Calculated properties

[Stillinger-Weber (force field)] ordered Cd0.2Zn0.8S0.2Se0.8 [R3m]: bulk modulus = 67 GPa
[PET-MAD-S 1.6 (machine-learned potential)] intermetallic MgZnInSn [P3m1]: bulk modulus = 43 GPa